formula  space group  case  method  remark  result
Pb3Mg3Se5Te  P3m1  on the lattice of Cd3Mg3Se5Te  r2SCAN  without LO-TO splitting  highest zone-center phonon frequency 341 cm⁻¹
Ga2AlP3  I-4m2  +1.5% biaxial strain in the (001) plane  PET-OMat-S (machine-learned potential)  -  energy relative to the unstrained cell 3.655 meV/atom; mean in-plane stress, positive in tension 1.836 GPa